Simulation summary

DD-r2SCAN gives Cd on Ga's site next to O on N's site in wurtzite GaN (P63mc) (in its lowest form at each charge) (remark: not checked against measurements) a relaxation volume ΔV_rel of the 0 charge state of 7.9 Å³, a formation energy sensitivity to equibiaxial tensile strain in the (001) plane for the defect with charge 0, ∂E_form/∂ε of -162 meV/%, a strain derivative of the defect formation energy for uniaxial stress along [100] (tensile strain positive), charge state 0, minimum over defect orientations of -55 meV/% and a dE_f/dε for uniaxial stress ∥ [100] (ε > 0 in tension, q = 0, max. over orientations) of -53 meV/%. DD-r2SCAN gives the La(Hf)–Y(Hf) complex in hafnon (HfSiO4) (in its lowest form at each charge) (remark: not checked against measurements) a relaxation volume in charge state +1 with the Fermi level at the valence band maximum of 28.1 Å³ and an Ω_rel for q = +1 with E_F at the conduction-band minimum of 32.0 Å³. HSE06 predicts that Ga(i) in bromellite (BeO) (in the lowest form on its migration path) (remark: not checked against measurements) has a relaxation volume in charge state +3 with the Fermi level at the valence band maximum of 16.7 Å³ and an Ω_rel for q = +3 with E_F at the conduction-band minimum of 40.7 Å³. r2SCAN gives B bound to the N vacancy in Ti2N (P4_2/mnm, No. 136) (B next to 6 Ti) (remark: rough, from a coarse k-mesh) a V_rel of 5.9 Å³.